DFT results

compound; space group; case; method; remark; result
wurtzite-type GaN with yttrium substituted on 8.33% of the cation sites; -; zero stress, one Ga44Y4N48 special quasirandom structure (SQS); GGA-PBEsol; the same calculation in r2SCAN+rVV10 missed its lab check; "high-frequency relative permittivity ε∞ perpendicular to c 6.08; ε∞ parallel to c 6.24"
amorphous mixed oxide of indium, gallium and zinc in the atomic proportions 1:1:2; -; "O atom (neighbours Zn at 2.00 Å (which has 4 O), In at 2.17 Å (5 O), In at 2.27 Å (5 O), In at 2.28 Å (5 O); 2.82 Å from the defect) at an O vacancy (charge +2; the missing O was bonded to 1 In, 1 Ga and 2 Zn; nearest metals Zn at 1.8 Å, In at 2.3 Å, Zn at 2.5 Å, Zn at 3.0 Å and Ga at 3.1 Å)"; LAK with a full core hole on r2SCAN geometries; "such values missed their lab check; a learned potential made the glass; includes a lasting rearrangement of the glass"; "O K-edge XAS onset shift vs. the same atom in the defect-free structure -0.08 eV; O K-edge absorption centroid shift relative to the same atom without the defect -0.02 eV"
AlZr; Cmcm, #63; Al–vacancy pair on the Zr sublattice; PBEsol + transition-state theory with r2SCAN vibrations; "the same calculation in r2SCAN missed its lab check on diffusion in compounds; its lowest form is Al vacancy plus 2 × Al on Zr's site"; log10 Dd ∥ c (defect diffusivity in cm²/s, T = 300 °C) -17.4
the gas-phase protolysis Co(acac)2 + HCl → Co(acac)Cl + Hacac; -; Hacac: acetylacetone (enol), acac: acetylacetonate; PBE0-D3(BJ)//ωB97X-D3(BJ); the same calculation in ωB97M-V missed its lab check on transition metals' reaction enthalpies; enthalpy of reaction at 298 K 29.6 kJ/mol
3C-SiC; F-43m; Zr on C's site, charge +2, Zr relaxed off the site, like an interstitial beside a vacancy, no free-carrier scattering, 1e20 defects/cm³; PBEsol (partly with r2SCAN force constants) + T-matrix and Boltzmann transport; "the same calculation in r2SCAN missed its lab check on dopants that give free carriers; may not be converged in the phonon mesh; from a small supercell, whose images affect the defect strongly"; LTC at 300 K with the defect modelled solely by its mass difference ΔM 199 W/(m·K)
WCl5 (tungsten pentachloride); C2/m, #12; -; RPBE//rev-vdW-DF2; "not checked against measurements; open d shells are described poorly without a U"; "harmonic ΔG of formation from W(s) + Cl2(g) at 200 °C and 1 bar Cl2 -0.441 eV per atom; harmonic ΔG of formation from W(s) + Cl2(g) at 300 °C and 1 bar Cl2 -0.379 eV per atom; harmonic ΔG of formation from W(s) + Cl2(g) at 400 °C and 1 bar Cl2 -0.318 eV per atom"
bare tungsten(110); -; "tetrakis(dimethylamido)hafnium adsorbed on a full inhibitor layer of N,N-dimethylaniline (bound by PhNMe2 → C8H10N* + ½ H2; 2.0 per nm²), less one molecule per cell,, 1.48 nm² surface unit cell"; r2SCAN+rVV10; -; "shortest distance from the molecule's N to the surface's W 2.34 Å; shortest distance from the molecule's Hf to the surface's W 2.98 Å; height of the precursor's Hf relative to the undisturbed layer's topmost non-H atom -0.5 Å; Bader net charge of the adsorbate -0.32 e"
H2Se on clean Co(0001); -; coverage 1.19 × 10¹⁴ cm⁻², molecular state; RPBE; "the same calculation in r2SCAN+rVV10 missed its lab check; at best metastable, as a reacted form is lower in r2SCAN+rVV10"; E_slab+ads − E_slab − E_ads,free -0.28 eV
non-crystalline Al2O3 with 7.2 surface OH groups per square nanometer; -; "Mo(C6H6)2 adsorbed on a full inhibitor layer of acetylacetone (enol) (bound by Hacac + OH* → C5H7O2* + H2O; 3.6 per nm²), less one molecule per cell,, 1.11 nm² surface unit cell"; transition-state theory on HSE06-D3(BJ)//r2SCAN+rVV10; "not checked against measurements; a structure isn't fully relaxed; one patch of a glass that a learned potential made; the slab has a lower form; with estimated vibrations"; "Arrhenius desorption activation energy of the intact molecule at 250 °C 0.47 eV; log10 k_des (k_des in s⁻¹) for desorption of the intact molecule at 150 °C 10.8; log10 k_des (k_des in s⁻¹) for desorption of the intact molecule at 250 °C 11.9; log10 k_des (k_des in s⁻¹) for desorption of the intact molecule at 350 °C 12.6"
Si(100)-(2×1):H surface (initially one H per dimer atom) with HCl added at a coverage of 1.7 nm⁻²; -; recoil ejection of SiH2 from the surface, COM kick to SiH2 along the outward normal, E_recoil = 6.457 eV, 2 Si-Si bonds to slab, group's Si at depth 1.82 Å from topmost atom, A_cell = 1.18 nm², T = 0 K, one run; r2SCAN molecular dynamics; -; "strongest force attracting the SiH2 species back towards the surface 3.58 eV/Å; Δz(SiH2) at peak force 0.97 Å; angle between the SiH2 velocity and the surface normal at the moment of escape 9 degrees; in-plane translational energy of SiH2 on leaving the surface 0.00 eV; internal (rotational + vibrational) kinetic energy of the ejected SiH2 as it comes clear 0.30 eV; instantaneous kinetic energy of the substrate atoms as the SiH2 breaks clear 0.67 eV"
amorphous mixed oxide of indium, gallium and zinc in the atomic proportions 2:1:1; -; "Zn atom (neighbours O at 1.94, 1.95, 2.05 and 2.27 Å; H at 1.67 Å; nearest metal In at 2.99 Å; 1.67 Å from the defect) at an O vacancy holding two H (charge +1; as two H on metals; the missing O was bonded to 1 In, 1 Ga and 2 Zn; nearest metals In at 1.8 Å, Zn at 2.2 Å, Zn at 2.2 Å, Ga at 2.3 Å and Zn at 3.5 Å)"; LAK on r2SCAN geometries; "a learned potential made the glass; the structure isn't a minimum in HSE06; the isotropic part lacks core polarization; this form is never the stable one in HSE06"; "isotropic ⁶⁷Zn hyperfine coupling constant -56.4 MHz; smallest-magnitude principal value of the ⁶⁷Zn hyperfine tensor -45.3 MHz; principal ⁶⁷Zn HFCC (middle in magnitude) -48.4 MHz; ⁶⁷Zn hyperfine principal value (largest in magnitude) -75.5 MHz"
non-crystalline InGaZnO4 formed by cooling at 3 kelvin per picosecond; -; "In atom (bonded to 6 O; 3.44 Å from the defect) at an O vacancy (charge 0; the missing O was bonded to 3 Ga; nearest metals Ga at 1.7 Å, Ga at 1.9 Å, Ga at 2.4 Å, Ga at 2.8 Å and Zn at 3.3 Å)"; LAK on r2SCAN geometries; "such values missed their lab check, which had only other elements; a learned potential made the glass"; C_Q (e²qQ/h) of ¹¹⁵In 186 MHz